First-principles data

TiNbZnSn (Pmmm), neutral Sn-on-Zn antisite, 32-atom cell, from the pure elements by PET-OMAD-S (machine-learned potential) -> defect formation energy 0.57 eV
monoclinic CaTa2O6 (calcium metatantalate) (C2/m, no. 12), (010)-oriented surface, slab thickness = 7.6 Å by r2SCAN+D3(BJ)-ATM -> electron affinity 2.48 eV
beta-niobium hemicarbide(11-20), slab thickness = 8.1 Å by DFT-HSE06 (remark: doubtful: it includes the strain energy of another functional's geometry) -> surface energy 3.51 J/m²
CaTi2O4-type magnesium aluminium oxide, substitutional W on the Mg site (WMg), 1/6 substitution by DFT-r2SCAN -> computed widest gap near the Fermi level 3.614 eV, computed gap between filled and empty levels 1.193 eV
ScZn2 (P63/mmc), (10-10) surface, 4.5 Å film by DFT-r2SCAN -> surface energy 1.37 J/m²
ZrTe2 (P63mc), sheet, 2 layers by DFT (LDA) -> density of states within about 0.2 eV of the Fermi level 0.319 states/eV per atom
Y5SiTe5 (C2/m) by DFT-HSE06 -> density of states within about 0.4 eV of the Fermi level 0.217 states/eV per atom
tetragonal Co2Ni(100) (I4/mmm, no. 139), slab thickness = 4.9 Å by DFT (LDA) -> net moment 1.36 μB per atom
Sc3RuAl3Sn2 (P-62m), Lu substituting for Sc, 1 in 9 by DFT-r2SCAN -> lattice constant a 6.997 Å, lattice constant c 4.199 Å, mean distance from the doped site to its 11 nearest neighbours 3.141 Å, change in volume per atom 0.720 %
scheelite erbium vanadate by DFT-PBEsol -> net moment 0.50 μB per atom
InAl4PAs4 (R3m), Ge substituting for As (site 3 of 4), 1 in 16 by DFT-HSE06 -> computed gap between filled and empty levels 0.000 eV
orthorhombic Cs4N6BrCl (Cmmm, no. 65) by DFT-PBEsol -> energy of formation -0.82 eV per atom
hexagonal W4Mo3C7 (P-6m2, no. 187) by DFT-PBEsol -> energy of formation -0.24 eV per atom
AlB2-type yttrium diboride(10-11), slab thickness = 20.5 Å by DFT-r2SCAN -> mean distance to the nearest neighbour 2.131 Å, distance between the film's outermost nuclei 18.58 Å, shortest distance between two atoms 1.802 Å
monoclinic Rb3LaCl6(010) (C2/m, no. 12), slab thickness = 8.0 Å by AM05 -> electron affinity 1.50 eV
dhcp iron(I) hydride (P63/mmc, no. 194) by DFT-HSE06 -> computed band gap 0.00 eV
cubic SrPtIn(001) (P213, no. 198), slab thickness = 7.0 Å by r2SCAN+SOC (remark: doubtful: it includes the strain energy of another functional's geometry) -> surface energy 0.81 J/m²
MnPd6Al (P4/mmm), neutral Al-on-Mn antisite, 32-atom cell, from the pure elements by BEEF-vdW (remark: doubtful: it includes the strain energy of another functional's geometry) -> defect formation energy -1.27 eV
hexagonal Ti3Ir2In3 (P-62m, no. 189), substitutional Sc on the Ti site (ScTi), 1/9 substitution by r2SCAN+SOC (remark: doubtful: it includes the strain energy of another functional's geometry) -> substitution energy -0.38 eV
zinc-blende SiGe (F-43m), Li substituting for Si, 1 in 27 by DFT-PBEsol (remark: doubtful) -> substitution energy 1.54 eV
rhombohedral Ca4Ag2InGa(11-20) (R-3m, no. 166), slab thickness = 7.8 Å by PET-MAD-S 1.6 (machine-learned potential) -> surface energy 0.72 J/m²
monoclinic SnGe2Si9 (Cm, no. 8), substitutional Pb on the Sn site (PbSn), 1/4 substitution by DFT-HSE06 -> computed widest gap near the Fermi level 0.802 eV, computed gap between filled and empty levels 0.802 eV
tetragonal CaRhAl5 (P4/mmm, no. 123), substitutional Cd on the Al site (CdAl) (12-fold site), 1/20 substitution by DFT-PBEsol -> substitution energy 0.22 eV
trigonal Na2BeGeAs2 (P3m1, no. 156), neutral Ge antisite on the As site (GeAs) (next to 3 Ge), 54-site supercell by DFT-HSE06 -> computed widest gap near the Fermi level 1.116 eV, computed gap between filled and empty levels 0.000 eV
tetragonal Ag3CuI4 (I-42m, no. 121), neutral Ag vacancy defect (VAg) (site 2 of 2), 32-atom cell, chemical potentials of the pure elements by SCAN (remark: doubtful: it includes the strain energy of another functional's geometry) -> defect formation energy 0.27 eV
Ba3SrNb2O9 (P-3m1), Zr substituting for Nb, 1 in 4 by r2SCAN+D3(BJ)-ATM -> net spin moment of the cell 1 μB, largest spin moment on one atom 0.296 μB
hexagonal ZrAgAl(11-20) (P63/mmc, no. 194), slab thickness = 9.1 Å by DFT-r2SCAN -> work function 4.35 eV
LuCu2Si2 (I4/mmm) by DFT-r2SCAN -> energy of formation -0.58 eV per atom
tetragonal Np2Pd2In (P4/mbm, no. 127) by WC (remark: not the ground state) -> density of states within about 0.4 eV of the Fermi level 2.872 states/eV per atom, spin polarisation near the Fermi level 77.88 %, largest spin moment on one atom 3.407 μB
orthorhombic Ca2CuO3 (dicalcium cuprate) (Immm, no. 71), (100)-oriented surface, slab thickness = 6.5 Å by PBEsol+DMFT -> largest lasting moment of a d shell in the paramagnet 0.182 μB, largest instantaneous moment of a d shell 0.888 μB, mass enhancement of the quasiparticles 1.210
orthorhombic RuRhPtAl3(010) (Amm2, no. 38), slab thickness = 6.2 Å by mBEEF -> work function 4.97 eV
tetragonal Ba2Pd4AuSn3 (P-4m2, no. 115), neutral Sn vacancy defect (VSn) (4-fold site), 40-atom cell, chemical potentials of the pure elements by PET-MAD-S 1.6 (machine-learned potential) -> defect formation energy 1.54 eV